At the DFT-PBE level, a sheet of GeSe shows a mean nearest-neighbour (NN) spacing of 2.513 Å, an out-of-plane distance between the outermost atoms of 2.702 Å, an a of 4.046 Å and an average distance from the Ge site to its 5 nearest neighbors of 2.796 Å.
At the DFT-PBEsol level, a sheet of AuGaSeTe shows a mean nearest-neighbour (NN) spacing of 2.520 Å, an out-of-plane distance between the outermost atoms of 4.295 Å, an a of 4.133 Å and an average distance from the Au site to its 4 nearest neighbors of 2.459 Å.
At the DFT-PBEsol level, orthorhombic MgCdHF3 in #63 (in the unit cell of MgZnHF3) shows a mean nearest-neighbour (NN) spacing of 1.830 Å and an average distance from the Cd site to its first coordination shell of 1.702 Å.
At the DFT-PBE level, trigonal Zn2Mn2SeTe3 in #156 (in the unit cell of Cd2Mn2SeTe3) shows a mean nearest-neighbour (NN) spacing of 2.735 Å and an average distance from the Zn site to its first coordination shell of 3.023 Å.
At the DFT-PBE level, MnFeNi6 in P4/mmm (+1.5% biaxial strain in the (100) plane, other dimensions held) shows a mean nearest-neighbour (NN) spacing of 2.517 Å, a shortest center-to-vertex distance in the Mn coordination polyhedron of 2.535 Å and a longest Mn–X distance (X = first-shell neighbor) of 2.575 Å.
According to DFT-PBEsol, an ultrathin sheet of BiSbSe3 (both in-plane lattice constants changed by +2.25%) has a mean nearest-neighbour (NN) spacing of 2.867 Å, an out-of-plane distance between the outermost atoms of 6.753 Å, a shortest center-to-vertex distance in the Bi coordination polyhedron of 2.855 Å and a longest Bi–X distance (X = first-shell neighbor) of 3.064 Å.
According to PBE+D3(BJ), trigonal Re2Se3Te in #156 (in the unit cell of W2Se3Te) has a mean nearest-neighbour (NN) spacing of 2.550 Å and an average distance from the Re site to its 6 nearest neighbors of 2.574 Å.
According to DFT-PBEsol, an ultrathin sheet of In2SeS (both in-plane lattice constants changed by -1.2%) has a mean nearest-neighbour (NN) spacing of 2.565 Å, an out-of-plane distance between the outermost atoms of 5.296 Å, a shortest center-to-vertex distance in the In coordination polyhedron of 2.520 Å and a longest In–X distance (X = first-shell neighbor) of 2.765 Å.
According to DFT-PBE, orthorhombic Fe3PtPd4Ni4 in #25 (+2.25% [100]/[010] shear strain) has a mean nearest-neighbour (NN) spacing of 2.573 Å, a shortest center-to-vertex distance in the Pd coordination polyhedron of 2.630 Å and a longest Pd–X distance (X = first-shell neighbor) of 2.787 Å.
At the DFT-PBEsol level, orthorhombic AlBNAs in #25 (in the unit cell of GaBNAs) shows a mean nearest-neighbour (NN) spacing of 1.818 Å and an average distance from the Al site to its 2 nearest neighbors of 2.031 Å.
At the DFT-r2SCAN level, trigonal Ge3N4 in #159 (biaxially strained by +2% in the (0001) plane, cell otherwise fixed) shows a mean nearest-neighbour (NN) spacing of 1.854 Å, a shortest center-to-vertex distance in the Ge coordination polyhedron of 1.846 Å and a longest Ge–X distance (X = first-shell neighbor) of 1.870 Å.
According to DFT-r2SCAN, an ultrathin sheet of WMoS2Te2 (both in-plane lattice constants changed by +2%) has a mean nearest-neighbour (NN) spacing of 2.517 Å, an out-of-plane distance between the outermost atoms of 3.602 Å, a shortest center-to-vertex distance in the Mo coordination polyhedron of 2.451 Å and a longest Mo–X distance (X = first-shell neighbor) of 2.746 Å.
According to DFT-PBEsol, trigonal Ba3ZrHf2O9 in #164 (in the unit cell of Ba3ZrTi2O9) has a mean nearest-neighbour (NN) spacing of 2.189 Å and an average distance from the Hf site to its 6 nearest neighbors of 2.019 Å.
At the rev-vdW-DF2 level, monoclinic CdSn2GeO4 in #8 (in the unit cell of MgSn2GeO4) shows a mean nearest-neighbour (NN) spacing of 2.121 Å and an average distance from the Cd site to its 4 nearest neighbors of 2.309 Å.
According to DFT-PBEsol, KRbAu2O4 in Amm2 (-3% biaxial strain in the (001) plane, other dimensions held) (remark: doubtful) has a mean nearest-neighbour (NN) spacing of 2.176 Å.
At the DFT-r2SCAN level, trigonal Mg3Zn3S5Se in #156 (-2.25% strain along [11-20], no Poisson relaxation) shows a mean nearest-neighbour (NN) spacing of 2.370 Å, a shortest center-to-vertex distance in the S coordination polyhedron of 2.319 Å and a longest S–X distance (X = first-shell neighbor) of 2.438 Å.